Q: What does DFT (r2SCAN) give for NiCu3 (Fm-3m)?
A: The absorption cross section per particle volume (C_abs/V) for a small sphere immersed in water, 400 to 700 nm is 20 μm²/μm³ and the absorption cross section per particle volume (C_abs/V) for a small sphere immersed in water, 700 to 1350 nm is 4.4 μm²/μm³.

Task: estimate the DFT (r2SCAN) result for CsIn5S8 (C2/m).
Answer: conduction-band effective mass 0.22 mₑ

Q: What does DFT (r2SCAN) give for LaO2SbY (I4mm, #107)?
A: The average partial charge on lanthanum by Bader partitioning is 1.96 e, the average partial charge on yttrium by Bader partitioning is 2.11 e, the average partial charge on antimony by Bader partitioning is -1.28 e and the average partial charge on oxygen by Bader partitioning is -1.39 e.

Task: estimate the DFT (r2SCAN) result for BaGa2RhZn (P4/mmm, #123).
Answer: formation enthalpy -0.54 eV atom⁻¹

Task: estimate the DFT (r2SCAN) result for C2IrLa (Amm2, #38).
Answer: electric field gradient (EFG) V_zz at lanthanum nuclei -6.52 ×10²¹ V/m², η of the EFG at La 0.01, magnitude of the La quadrupole coupling constant 32.5 MHz, highest ν_NQR(La) 6.96 MHz, electric field gradient (EFG) V_zz at carbon nuclei -3.70 ×10²¹ V/m² and η of the EFG at C 0.70

Q: What does hybrid DFT (HSE06) give for BaF6Mo (R-3, #148)?
A: The highest Mo on-site moment magnitude within atom-centered spheres is 1.12 μB.

Task: estimate the DFT (r2SCAN) result for Ag4CuLa5 (P4/mmm, #123).
Answer: hyperbolic bandwidth 0.00 eV and average interband ε₂ between 800 and 2500 nm 23

Task: estimate the DFT (r2SCAN) result for Ag6Ga2Y (P4/mmm, #123).
Answer: electric field gradient (EFG) V_zz at yttrium nuclei 4.28 ×10²¹ V/m², η of the EFG at Y 0.00, electric field gradient (EFG) V_zz at gallium nuclei 0.73 ×10²¹ V/m², η of the EFG at Ga 0.00, magnitude of the Ga quadrupole coupling constant 3.01 MHz and highest ν_NQR(Ga) 1.51 MHz

Task: estimate the DFT (r2SCAN) result for Ca7N2Sn3 (Cmmm, #65).
Answer: elastic tensor component C44 41.5 GPa, elastic tensor component C55 45.6 GPa and elastic tensor component C66 46.0 GPa

Task: estimate the DFT (r2SCAN) result for Ba6PdPtAg2 (P21/c).
Answer: density of states at the Fermi energy including spin-orbit interaction 0.61 per eV per atom

Q: What does DFT (r2SCAN) give for Co2PtTe4 (Fd-3m, #227)?
A: The average partial charge on cobalt by Bader partitioning is 0.11 e, the average partial charge on platinum by Bader partitioning is -0.53 e and the average partial charge on tellurium by Bader partitioning is 0.08 e.

Task: estimate the r²SCAN+rVV10 result for C12H13N3S (P-1, #2).
Answer: distance to the convex hull 236 meV atom⁻¹, cohesive energy 4.82 eV atom⁻¹ and theoretical density 1.40 g/cm^3

Q: What does DFT (r2SCAN) give for Ga3La2Pt4Y (P-4m2, #115)?
A: The Drude plasma frequency is 3.86 eV, the rms Fermi velocity ⟨v_F²⟩^(1/2) is 4.62 ×10⁵ m/s, the resistivity–mean free path product (ρλ) is 15.9 ×10⁻¹⁶ Ω m², the lowest plasma frequency ω_p is 2.35 eV, the Drude plasma energy (maximum over directions) is 4.42 eV and the best-axis ρλ is 11.9 ×10⁻¹⁶ Ω m².

Task: estimate the r²SCAN+rVV10 shifted to the HSE06 gap result for C15H9F5N2O3 (P-1, #2).
Answer: refractive index at 589 nm for light polarized at 36° to a 1.67, principal index of refraction at λ = 589 nm with vibration direction 29° from c 1.75 and n (λ = 589 nm, E at 22° to b) 2.02

Q: What does r²SCAN+rVV10 give for Ce2SbBr2 (P-3m1)?
A: The size of the spin moment per cerium atom with spin-orbit interaction included is 1.14 μB.

Task: estimate the r²SCAN+U result for Br8K5U (I-4, #82).
Answer: effective density of states in the valence band at 300 K 5.9e+20 cm^-3, VB1–VB2 splitting in the spin channel of the VBM 0.08 eV and magnitude of the VBM offset between spin channels 1.68 eV

Task: estimate the DFT (r2SCAN) result for Sr2ScAu3Sn4 (P-4m2).
Answer: imaginary part of the interband dielectric function at 3 eV 13 and imaginary part of the interband dielectric function at 5 eV 5.5

Task: estimate the r²SCAN+rVV10 result for CuSeCl (Cmce).
Answer: electron mass parallel to the a-axis 0.26 mₑ, conduction-band effective mass along c 0.76 mₑ and m_e*[010] 6.1 mₑ

Task: estimate the DFT (r2SCAN) result for O3RhY (Pnma, #62).
Answer: distance to the convex hull 0.0 meV atom⁻¹, cohesive energy 6.06 eV atom⁻¹ and theoretical density 6.99 g/cm^3

Q: What does DFT (r2SCAN) give for BiP2Sn (R-3m, #166)?
A: The mean atomic volume is 22.9 Å³/atom.

Q: What does DFT (r2SCAN) give for FeKS3U (Cmcm, #63)?
A: The μ_0M is 0.081 T and the degree of spin polarisation at the Fermi energy is -100 %.

Q: What does DFT (r2SCAN) give for AsIrY2 (Amm2, #38)?
A: The average partial charge on yttrium by Bader partitioning is 1.71 e, the average partial charge on iridium by Bader partitioning is -1.89 e and the average partial charge on arsenic by Bader partitioning is -1.54 e.

Q: What does hybrid DFT (HSE06) give for As5PY6 (C2/m, #12)?
A: The calculated VBM–CBM gap is 0.00 eV.

Q: What does r²SCAN+U give for CdF9Ni2Tl3 (P-3m1, #164)?
A: The VB1–VB2 splitting in the spin channel of the VBM is 0.12 eV.